intermetallic ThRh2 in P63/mmc, hexagonal by PBEsol+SOC => resistivity ρ at 300 K 65.0 μΩ·cm
Mo3B2 (molybdenum boride) in P4/mbm, tetragonal by r2SCAN => dν/dP of the highest-wavenumber mode 3.7 cm-1/GPa, mode Grüneisen parameter of the highest-frequency phonon 1.85, minimum mode Grüneisen parameter for frequencies at or above 50 cm-1 1.5, incompressibility 314 GPa
TlBS3 in P21/c by r2SCAN => one-dimensional r.m.s. amplitude of vibration of thallium atoms at 298 K 0.214 angstrom, one-dimensional r.m.s. amplitude of vibration of boron atoms at 298 K 0.124 angstrom, one-dimensional r.m.s. amplitude of vibration of sulfur atoms at 298 K 0.141 angstrom
Ba3Si2B6O16 in P-1, triclinic, holes by HSE06+SOC (remark: The holes are so heavy that they may hop rather than move in bands, which the calculation assumes) => Seebeck coefficient (1e+18 cm⁻³ doping, 900 K) 827 μV/K, Seebeck coefficient (1e+19 cm⁻³ doping, 900 K) 628 μV/K, Seebeck coefficient (1e+20 cm⁻³ doping, 900 K) 430 μV/K, Seebeck coefficient (1e+21 cm⁻³ doping, 900 K) 229 μV/K
ScIn2S4 (scandium indium sulfide) in Imma, orthorhombic, at 300 K by r2SCAN => frequency ω at which the normalized cumulative κL reaches 50% 36 cm-1, frequency ω at which the normalized cumulative κL reaches 90% 155 cm-1
lithium disilicate in Ccc2, orthorhombic by r2SCAN => highest polar LO phonon frequency 1265 cm-1
Cs2Gd6N2Te7 in C2/m, monoclinic by r2SCAN+rVV10 => one-dimensional r.m.s. amplitude of vibration of cesium atoms at 298 K 0.158 angstrom, one-dimensional r.m.s. amplitude of vibration of gadolinium atoms at 298 K 0.096 angstrom, one-dimensional r.m.s. amplitude of vibration of nitrogen atoms at 298 K 0.095 angstrom, one-dimensional r.m.s. amplitude of vibration of tellurium atoms at 298 K 0.113 angstrom
Ba2H3Br in P-3m1, holes by r2SCAN+SOC => maximum power factor divided by relaxation time at 300 K 7.2 ×10¹⁰ W/(m K² s), maximum power factor divided by relaxation time at 600 K 14 ×10¹⁰ W/(m K² s), maximum power factor divided by relaxation time at 900 K 20 ×10¹⁰ W/(m K² s)